Calculated properties

| compound | space group | case | theory | mean nearest-neighbour distance [angstrom] | film thickness t from the outermost nuclear positions [angstrom] | shortest nearest-neighbor distance [angstrom] |
|---|---|---|---|---|---|---|
| LaPt2GeSi | Pmm2 | (010) surface, 6.5 Å film | GGA-PBEsol | 2.574 | 4.720 | 2.400 |